First-principles data

Crystal & Space group & Theory & Remark & Energy of mixing from Cd4SSe3 and Hg4SSe3 in the Amm2 structure [meV/atom] \\
\hline
Hg$_2$Cd$_2$SSe$_3$ & No. 38 & LAK & doubtful: it includes the strain energy of another functional's geometry & 4.027 \\